Computed values

[HSE06+D3(BJ)] TiPt2S3Se3 (Cm): calculated smallest direct gap = 1.250 eV
[r²SCAN] YInGe2O7 (C2): lowest optical phonon at the zone centre (negative if imaginary) = 90.90 cm⁻¹, mean electronic relative permittivity = 3.439, long-wavelength refractive index (mean over directions) = 1.854
[PBEsol] GeSi7C8 (P-4m2): lowest optical phonon at the zone centre (negative if imaginary) = 134.9 cm⁻¹
[SG4] Y3RuAl3Si2 (P-62m): volume = 18.9 Å³/atom
[MACE-MPA-0 (machine-learned potential)] CuSc2ZrO (P4/mmm): volume = 16.7 Å³/atom
[revTPSS] LaHfSbO6 (P312): calculated band gap = 3.63 eV
[MACE-MPA-0 (machine-learned potential)] Al4NP2Sb (P-4m2), +1.6% biaxial strain in the (110) plane (remark: without LO-TO splitting): top optical phonon = 489 cm-1
[r²SCAN] Ga3PNSb (Cm): density = 5.326 g/cm³, mean distance to the nearest neighbour = 2.173 Å, lattice constant a = 16.64 Å, lattice constant b = 3.748 Å, lattice constant c = 7.725 Å, β of the conventional cell = 103.3 °
[r2SCAN+rVV10] W2HfMoS8 (P3m1): energy of formation = -1.11 eV/atom
[LDA] LaYGe2 (Amm2): volume = 23.7 Å³/atom
[rSCAN] CsRbAuAs (Ama2): calculated band gap = 1.32 eV
[PBEsol] Cs2Ba2BiSb (P-4m2): mean electron mass = 0.22 m_e